Calculated properties

Compound & Space group & System & Theory & Remark & Result \\
\hline
bare rutile TiO2(110) & - & band of the symmetric Mo-O stretch of O bonded to Mo and two Ti (mixed with the Mo-O stretch of O bonded to Mo and Ti; one mode per cell) at the reacting site after the step MoO2Cl2 → MoO2Cl* + Cl*, 1.1 nm² cell & r²SCAN+rVV10 & such values missed their lab check in r2SCAN+rVV10; the product may have lower forms; less sure, as it couples to atoms that were held & harmonic wavenumber 662 cm-1 \\
hydroxylated monoclinic HfO2(-111), with 2.3 terminal OH and 2.3 bridging OH per nm² & - & band of the O-H stretch of OH bonded to Hf (one mode per cell) at the reacting site before the step O-H* + Ru(EtCp)(dmpd) → O-Ru(EtCp)* + Hdmpd (dmpd = 2,4-dimethylpentadienyl), 1.3 nm² cell & r²SCAN+rVV10 & such values missed their lab check in r2SCAN+rVV10 & harmonic wavenumber 3809 cm-1; anharmonic wavenumber (Morse estimate) 3623 cm-1; harmonic wavenumber with D in place of H 2772 cm-1 \\
clean Mo(110) & - & band of the antisymmetric C-H stretch of CH3 bonded to C (mixed with the antisymmetric C-H stretch of CH2 bonded to C and Zn; the 2nd highest in wavenumber of 3 such; one mode per cell) at the reacting site after the step ZnEt2 → ZnEt* + Et*, cell area 1.1 nm² & GGA-PBEsol & such values missed their lab check in r2SCAN+rVV10; the product may have lower forms & harmonic wavenumber 3010 cm-1 \\
4H-SiC & P63mc & Mg on Si's site next to interstitial C, 4H polytype, charge +1, Cs symmetry, local vibrational mode: the 5th highest of 8, mostly of atoms other than the defect's C and Mg, in a phonon gap & r²SCAN & its lab check passed, but had no case like this & harmonic wavenumber 699 cm-1; harmonic wavenumber (¹³C in place of ¹²C at the defect's C) 698 cm-1 \\
hexagonal GeO$_2$ & - & Al-N pair ($\mathrm{Al_{Ge}}$–$\mathrm{N_{O}}$), charge +1, C1 symmetry, local vibrational mode: the highest of 5 found about its light atoms, mainly a stretch of O-N & r²SCAN & its lab check passed, but had no case like this & harmonic wavenumber 1166 cm-1; harmonic wavenumber (¹⁵N in place of ¹⁴N at the defect's N) 1144 cm-1; harmonic wavenumber (¹⁸O in place of ¹⁶O at an O 1.34 Å from the defect's N) 1139 cm-1 \\
amorphous InGaZnO$_4$ surface with 6.9 OH groups per nm² & - & band of the O-H stretch of OH bonded to two Zn (one mode per cell) at the reacting site after the step O-H* + O-AlMe2* → (O)2AlMe* + CH4 (earlier: AlMe3 monomer binds at O-H and loses Me as CH4), cell area 1.2 nm² & GGA-PBEsol & such values missed their lab check in r2SCAN+rVV10; one small patch, and a learned potential made the glass; another conformer than in r2SCAN+rVV10; the product may have lower forms & harmonic wavenumber 3608 cm-1 \\
bare Ir(111) & - & band of the rock of CH3 bonded to Si (the highest in wavenumber of 3 such; 3 modes per cell) at the reacting site before the step Cl* + SiMe3* → SiMe3Cl (earlier: SiMe3Cl dissociates at its bond to Cl), 1.0 nm² cell & rev-vdW-DF2 & such values missed their lab check in r2SCAN+rVV10 & harmonic wavenumber (intensity-weighted mean) 801 cm-1 \\
amorphous SiO$_2$ surface with 4.1 OH groups per nm² & - & band of the scissor of CH2 bonded to C and N (mixed with the antisymmetric deformation of CH3 bonded to C; antisymmetric deformation of CH3 bonded to N; the lower in wavenumber of 2 such; one mode per cell) at the reacting site before the step O-H* + (O)2Hf(NEtMe)2* → (O)3Hf(NEtMe)* + HNEtMe (earlier: Hf(NEtMe)4 binds at O-H and loses NEtMe as HNEtMe, then the grafted group loses NEtMe as HNEtMe to another O-H), cell area 1.5 nm² & rev-vdW-DF2 & such values missed their lab check in r2SCAN+rVV10; one small patch, and a learned potential made the glass & harmonic wavenumber 1422 cm-1 \\
hydroxylated α-Al$_2$O$_3$(0001) surface with 15.3 bridging OH groups per nm² & - & band of the bend of OH bonded to two Al (mixed with the Si-O stretch of O bonded to two Al and Si; the 2nd highest in wavenumber of 3 such; one mode per cell) at the reacting site before the step O-SiMe3* + AlMe3 → O-AlMe2* + SiMe4 (earlier: SiMe3(NMe2) binds at O-H and loses NMe2 as HNMe2), cell area 1.4 nm² & GGA-PBEsol & such values missed their lab check in r2SCAN+rVV10 & harmonic wavenumber 864 cm-1 \\
hydroxylated monoclinic ZrO$_2$($\bar{1}$11) (bridging OH density 4.5 nm⁻²) & - & band of the bend of OH bonded to Hf and two Zr (the lower in wavenumber of 2 such; one mode per cell) at the reacting site before the step O-H* + O-HfCl3* → (O)2HfCl2* + HCl (earlier: HfCl4 binds at O-H and loses Cl as HCl), cell area 1.3 nm² & GGA-PBEsol & such values missed their lab check in r2SCAN+rVV10 & harmonic wavenumber 619 cm-1 \\
Ru(0001), with a quarter layer of O in hcp hollows (2×2) & - & gain peak (mostly the scissor of CH2 bonded to C and Ru) in the infrared difference spectrum (after less before, reacting groups only, field normal to the surface, 20 cm-1 line width) of the step Pt(MeCp)Me3 → C9H15Pt* + H* (Pt(MeCp)Me3 dissociates at a C-H bond of the ring's methyl), 1.0 nm² cell & r²SCAN+rVV10 & such values missed their lab check in r2SCAN+rVV10; the product may have lower forms & harmonic wavenumber 1400 cm-1 \\
clean Si(001)-2×1 & - & band of the symmetric Si-C stretch of CH bonded to three Si (mixed with the Si-P stretch of PH2 bonded to Si; one mode per cell) at the reacting site after the step PH3(g) → PH2* + H* (at the two atoms of one dimer (bare Si and bare C)), 2.4 nm² cell & rev-vdW-DF2 & the product may have lower forms; less sure, as it couples to atoms that were held & harmonic wavenumber 476 cm-1 \\
zinc-blende AsGa & - & Be-Si pair ($\mathrm{Be_{Ga}}$–$\mathrm{Si_{Ga}}$), charge 0, Cs symmetry, local vibrational mode: the 3rd highest of 6 & PBEsol at r²SCAN's lattice & - & harmonic wavenumber (64-site cell, one k-point) 422 cm-1 \\
β-Si$_3$N$_4$(0001) functionalized with NH$_2$ at 6.0/nm² and NH at 6.0/nm² & - & band of the antisymmetric C-H stretch of CH3 bonded to C (2 modes per cell) at the reacting site after the step N-H* + Ru(EtCp)(dmpd) → N-Ru(EtCp)* + Hdmpd (dmpd = 2,4-dimethylpentadienyl), cell area 1.5 nm² & r²SCAN+rVV10 & such values missed their lab check in r2SCAN+rVV10; the product may have lower forms & harmonic wavenumber (intensity-weighted mean) 3086 cm-1; anharmonic wavenumber (Morse estimate) 2958 cm-1; harmonic wavenumber with D in place of H 2285 cm-1 \\
zinc-blende CdTe & F$\bar{4}$3m, #216 & H-H pair ($\mathrm{H_{i}}$–$\mathrm{H_{i}}$), charge 0, D2d symmetry, local vibrational mode: the 3rd highest of 5, mainly a rattling of the whole H2 molecule & RPBE at r²SCAN's lattice & - & harmonic wavenumber (64-site cell, one k-point) 424 cm-1 \\
cubic Y2O3 & Ia-3 & interstitial H next to interstitial O, charge +1, C1 symmetry, local vibrational mode: the 3rd highest of 4, mainly a stretch of O-O & r²SCAN & its lab check passed, but had no case like this; the structure may be metastable in r2SCAN & harmonic wavenumber 915 cm-1; harmonic wavenumber (¹⁸O in place of ¹⁶O at the defect's O) 893 cm-1; harmonic wavenumber (¹⁸O in place of ¹⁶O at an O 1.48 Å from the defect's O) 886 cm-1 \\